Computed values

[r²SCAN] a-GaZnO (Ga:Zn = 1:2), O atom (bonded to 1 Ga and 3 Zn; 2.99 Å from the defect) at interstitial H (charge -1; as a hydroxyl; nearest metals Zn at 2.2 Å, Zn at 2.4 Å, Zn at 2.4 Å, Zn at 2.5 Å and Zn at 2.6 Å) (remark: such values missed their lab check; a learned potential made the glass; metals trap two of the electrons, and in HSE06 such forms are almost never as stable as charge +1; includes a lasting rearrangement of the glass): C_Q(¹⁷O) = -2.18 MHz, EFG asymmetry parameter η = 0.49